Simulation summary

According to r2SCAN+rVV10, GeCl4 adsorbed on Si0.5Ge0.5(100)-(2×1), with one H on each dimer atom (coverage 0.82 per nm², reacted: split into GeCl3 (on Ge) and Cl (on Si), 1 Ge-Cl bond opened) (remark: not checked against measurements; one random arrangement of the alloy; other products may be lower) has an energy of reactive adsorption from the gas phase, negative for exothermic adsorption of -0.97 eV.
At the HSE06 on r2SCAN geometries level, an O atom (bonded to 2 In, 1 Ga and 1 Zn; 3.45 Å from the defect) at an O vacancy (charge +2; the missing O was bonded to 2 In and 2 Zn; nearest metals Zn at 1.6 Å, Zn at 1.9 Å, In at 2.5 Å, In at 2.6 Å and Ga at 3.0 Å) in amorphous InGaZnO4 (cooled at 270 K/ps) (remark: such values missed their lab check; a learned potential made the glass; includes a lasting rearrangement of the glass) shows a C_Q(¹⁷O) of 2.88 MHz.
At the transition-state theory on optB88-vdW//r2SCAN+rVV10 level, methoxo(methyl)bis(methylcyclopentadienyl)hafnium adsorbed on a full inhibitor layer of (dimethylamino)trimethylsilane (bound by SiMe3(NMe2) + H* → SiC3H9* + C2H7N; 2.8 per nm²) on non-crystalline SiO₂ with 4.1 surface OH groups per square nanometer (1.45 nm² surface unit cell) (remark: not checked against measurements; one patch of a glass that a learned potential made; the slab has a lower form; with estimated vibrations) shows a base-10 logarithm of the rate constant for desorption of the intact molecule in s⁻¹ at 150 °C of 8.5, a base-10 logarithm of the rate constant for desorption of the intact molecule in s⁻¹ at 250 °C of 10.5 and a base-10 logarithm of the rate constant for desorption of the intact molecule in s⁻¹ at 350 °C of 11.8.
According to r²SCAN, an O atom (bonded to 2 In and 1 Zn at 1.91 to 2.09 Å) in non-crystalline In–Ga–Zn oxide with [In]:[Ga]:[Zn] = 5:1:3 (defect-free, melt-quenched sample 4) (remark: such values missed their lab check; a learned potential made the glass) has a C_Q(¹⁷O) of 4.13 MHz and an EFG asymmetry parameter η of 0.10.
According to HSE06 on r2SCAN geometries, a Ga atom (bonded to 4 O; 3.16 Å from the defect) at an O vacancy (charge +2; the missing O was bonded to 3 Ga; nearest metals Ga at 1.7 Å, Ga at 2.1 Å, Ga at 2.2 Å, Ga at 2.4 Å and Ga at 3.2 Å) in amorphous In-Ga mixed oxide with a molar In-to-Ga ratio of 1:5 (remark: such values missed their lab check; a learned potential made the glass; the sign means little, as η is near 1) has a C_Q (e²qQ/h) of ⁷¹Ga of 35.6 MHz.
According to HSE06-D3(BJ)//r2SCAN+rVV10, the reaction Hf* + 4 F* + pyridine(g) → Hf vacancy + HfF4(py)(g) (py = pyridine) at a top Hf atom (originally bonded to 6 F) on amorphous-phase HfF₄ (surface unit cell of 1.39 nm²) (remark: not checked against measurements; one site of one small amorphous model) has an overall reaction energy, normalized per atom removed of 1.60 eV.
At the rev-vdW-DF2 level, an ordered monolayer of the sulfonic acid C18H38O3S (R-SO3H → RSO3* + ½ H2, R = octadecyl) on bare (0001)-oriented ruthenium surface (4.54 × 10¹⁴ molecules/cm², 2 per cell) (remark: this kind of calculation missed its lab check) shows a SAM thickness (uncoated surface's top atom to molecules' top atom, H atoms excluded) of 20.8 Å.
According to optB88-vdW//rev-vdW-DF2, the reaction RhCp(CO)2* + O* → Rh(CO)2* + cyclo[CH(O)CHCHCHCH]* on Rh(111) (remark: this method puts whole depositions too far uphill) has a reaction energy with each species adsorbed separately of 0.29 eV.
According to rev-vdW-DF2 on r2SCAN+rVV10 geometries, the reaction Zr-O + H2 → Zr-H + H-O of one molecule with one Zr-O bond in amorphous phase of ZrO₂ (one bond chosen as representative, 2.02 Å long, coordination 7 O at the attacked Zr and 3 Zr at the leaving O, angles to the bond at that O 107° and 145°) (remark: barely checked against measurements; a learned potential made the glass; other bonds change too; probably about 0.2 eV too low, to judge by coupled cluster on molecules; the search is unsure in glasses with a metal; the attacked bond doesn't fully break) has a transition-state energy relative to the gas-phase molecule and pristine glass of 2.30 eV.
At the r²SCAN level, the recoil ejection of C from the surface of bare 4H-SiC(11-20) (outermost C atom with 3 C-Si bonds to the surface, recoil along the outward surface normal, 1.07 nm² cell, 0 K) shows a mean length of its C-Si bonds to the surface (before the kick) of 1.80 Å.
According to r2SCAN+rVV10, the reaction RuO3(OH)* + H2 → (RuO3(OH)·H2)* (with its H-H bond parted) on amorphous Al2O3 with 7.2 OH per nm², carrying the product of O-H* + RuO4 → O-RuO3(OH)* (1.11 nm² surface unit cell) (remark: one patch of a glass that a learned potential made; the slab has a lower form) has a length of the new H-O bond in the product (shorter of two) of 0.97 Å and a length of the new H-O bond in the product (longer of two) of 0.97 Å.
At the r²SCAN level, HfO₂ in the tetragonal P42/nmc phase with 3.12% anion-site N substitution and compensating vacancies on 1.56% of the O sites (pseudomorphic to the polar phase's (111) plane biaxially strained by -2%, adopting its own minimum-energy orientation, Hf₃₂O₆₁N₂ cell) (remark: not checked against measurements; the tetragonal cell is distorted, and is tetragonal only on average) shows a tr(ε∞)/3 of 4.75.
According to rev-vdW-DF2, solid V(NMe2)4 (molecular crystal, space group P-1, Z = 4 in the primitive cell) has a calculated density of 1.181 g/cm³ and a lowest zone-centre optical phonon wavenumber of 25 cm-1.
According to r²SCAN, yttrium in place of an titanium atom in amorphous TiN (averaged over sites) (remark: not checked against measurements; a learned potential made the glass; sites were chosen for an easy hop of the host's atom) has a binding energy of the solute–V_Ti pair at neighbouring sites (positive = bound) of 0.31 eV, a migration barrier into a neighboring Ti vacancy of 0.98 eV and an Ea(vacancy hop) − Ea(Ti self-hop), from barrier difference minus vacancy binding of -0.67 eV.
According to rev-vdW-DF2 on r2SCAN+rVV10 geometries, an Ir adatom on suspended graphene containing a divacancy (DV) (remark: not checked against measurements; leaving the opening costs more) has a barrier to cross the sheet from its landing position of 0.77 eV.
According to ωB97M-V/SMD//B3LYP-D4 with no outer waters, aqueous [ReO3F(OH)]⁻ (distorted trigonal bipyramidal, singlet) has a Wiberg bond order of the Re–F bond of 0.36, a minimum Re=O Wiberg bond order of 1.48, a largest Wiberg index of the Re–oxido bonds of 1.53 and a WBI of the Re–O(hydroxide) bond of 0.69.
At the rev-vdW-DF2 level, a parallel bilayer of ZrS2 on H-MoTe2 in AbA BcA stacking (stacking written from the bottom layer up, anion sites capitalized, lattice mismatch fully accommodated by strain) (remark: not checked against measurements; rough, as the gap is nearly or fully closed) shows a change in electrostatic potential from the bottom vacuum to the top vacuum of -439.6 mV, a rigid-layer shear (C) mode frequency of 19.5 cm-1 and a rigid-layer LBM frequency of 36.0 cm-1.
At the HSE06 level, interstitial H in amorphous In-Zn oxide (In:Zn = 1:3) (153-atom sample no. 6, Fermi level at the conduction band minimum, against ½H2) (remark: a learned potential made the glass; not checked against measurements; includes a lasting rearrangement of the glass) shows a formation energy at the energetically preferred site for a hydroxyl beside a pair of trapped electrons, net charge -1 of 0.94 eV.
At the r2SCAN with semicore states level, a Zn atom (bonded to 4 O at 1.92 to 2.01 Å) in non-crystalline In–Ga–Zn oxide with [In]:[Ga]:[Zn] = 1:3:6 (defect-free, melt-quenched sample 3) (remark: such values missed their lab check; a learned potential made the glass; the sign means little, as η is near 1) shows a zinc-67 quadrupolar coupling C_Q of -14.3 MHz.
At the B2GP-PLYP-D3(BJ)//ωB97X-D3(BJ) level, gaseous Fe(C6H6)⁻ (quartet, anion of: (benzene)iron) (remark: the doublet is spin-contaminated, so the true gap may differ much; a ground state's spin is unsure) shows an electronic energy difference E(doublet) − E(quartet) of 0.22 eV.
According to optB88-vdW//rev-vdW-DF2, the WOCl₄ + Al → WOCl₃ + AlCl reaction with all species adsorbed on W(110) (remark: this method puts whole depositions too far uphill) has a reaction energy with each species adsorbed separately of -1.14 eV.
According to PBEsol, Sr-site-substituted SrTiO₃ in the perovskite structure (3 Ba per 4 f.u.) (lowest in energy of the configurations tested, no applied stress, space group Pm, referred to pseudocubic axes a ≤ b ≤ c) (remark: the same calculation in r2SCAN+rVV10 missed its lab check; a lower form of the perovskite cell exists; the cell is polar, so this may be a frozen ferroelectric's response; omits the quantum motion that keeps real SrTiO3 non-polar) has an a-axis soft-mode frequency of 125 cm-1, a soft-mode frequency ωs in the b direction of 156 cm-1, an ω_soft (E ∥ c) of 156 cm-1, a fractional soft-mode contribution to ε_ion along a of 0.10, a soft-mode share of the b-axis lattice permittivity of 0.21 and a soft-mode dielectric strength normalised to the sum over all polar phonons (E ∥ c) of 0.21.
According to r²SCAN, tetragonal Hf₀.₅Zr₀.₅O₂:La,Ta (P42/nmc, 3.12% La and 3.12% Ta relative to all cations) (0 GPa, Hf₁₅Zr₁₅LaTaO₆₄ quasirandom supercell, single configuration) (remark: not checked against measurements; the tetragonal cell is distorted, and is tetragonal only on average) has a tr(ε∞)/3 of 4.83.
At the LAK + Landauer transport level, S at the (310)[001] Σ5 STGB of bcc Mo (interstitially segregated, 1.27 solute atoms per square nanometre) (remark: the same calculation in r2SCAN missed its lab check on pure metals' clean boundaries; may not be converged) shows an impurity-induced excess boundary resistance (resistance × area) of 0.115 fΩ m², an area-specific resistance of 0.818 fΩ m², an average reflection probability R of 49.2 % and a Landauer G/A of 0.6010 ×10¹⁵ S/m².